formula & space group & theory & result \\
\hline
ordered Mg$_{2.5}$Zn$_{0.5}$Sn$_2$ & #123 & DFT (r2SCAN) & mean Bader atomic volume of magnesium 7.6 Å³; mean Bader atomic volume of zinc 30.4 Å³; mean Bader atomic volume of tin 39.0 Å³ \\
Co$_2$VIn & #123 & DFT (r2SCAN) & mean Bader atomic volume of cobalt 13.8 Å³; mean Bader atomic volume of vanadium 10.0 Å³; mean Bader atomic volume of indium 16.8 Å³ \\
La$_3$Zn$_2$As$_6$ & #12 & DFT (r2SCAN) & mean Bader atomic volume of lanthanum 21.6 Å³; mean Bader atomic volume of zinc 15.0 Å³; mean Bader atomic volume of arsenic 27.0 Å³ \\
Li$_{10}$Zn$_4$O$_9$ & #137 & DFT (r2SCAN) & mean Bader atomic volume of lithium 2.9 Å³; mean Bader atomic volume of zinc 11.0 Å³; mean Bader atomic volume of oxygen 15.9 Å³ \\
Fe2BeP & Fm-3m & DFT (r2SCAN) & mean Bader atomic volume of iron 11.0 Å³; mean Bader atomic volume of beryllium 1.8 Å³; mean Bader atomic volume of phosphorus 12.3 Å³ \\
NbRuRhGa & #119 & DFT (r2SCAN) & mean Bader atomic volume of niobium 12.4 Å³; mean Bader atomic volume of ruthenium 17.2 Å³; mean Bader atomic volume of rhodium 17.0 Å³; mean Bader atomic volume of gallium 12.3 Å³ \\
Pt2NiGe & I4/mcm & DFT (r2SCAN) & mean Bader atomic volume of platinum 16.8 Å³; mean Bader atomic volume of nickel 10.4 Å³; mean Bader atomic volume of germanium 11.7 Å³ \\
Tl$_3$CuCd$_2$F$_9$ & #12 & r²SCAN+U & mean Bader atomic volume of thallium 26.7 Å³; mean Bader atomic volume of copper 8.6 Å³; mean Bader atomic volume of cadmium 13.5 Å³; mean Bader atomic volume of fluorine 13.6 Å³ \\
CoNbS$_2$ & #14 & DFT (r2SCAN) & mean Bader atomic volume of cobalt 11.2 Å³; mean Bader atomic volume of niobium 13.0 Å³; mean Bader atomic volume of sulfur 18.9 Å³ \\
BaCu$_2$Sn & #166 & DFT (r2SCAN) & mean Bader atomic volume of barium 30.5 Å³; mean Bader atomic volume of copper 18.9 Å³; mean Bader atomic volume of tin 31.1 Å³ \\
Mg$_3$Sn$_5$ & #65 & DFT (r2SCAN) & mean Bader atomic volume of magnesium 7.9 Å³; mean Bader atomic volume of tin 34.6 Å³ \\
SrYNi$_2$In$_4$ & #38 & DFT (r2SCAN) & mean Bader atomic volume of strontium 18.5 Å³; mean Bader atomic volume of yttrium 17.8 Å³; mean Bader atomic volume of nickel 18.5 Å³; mean Bader atomic volume of indium 25.3 Å³ \\